We ran LDA (VWN) on omega-molybdenum and found that its density of states within about 0.2 eV of the Fermi level is 1.300 states/eV per atom and its mean Fermi velocity is 4.235 10⁵ m/s.
When GaAlB2Sb4 (space group Pmm2) is calculated with LDA (remark: doubtful), the density of states within about 0.2 eV of the Fermi level is 0.386 states/eV per atom.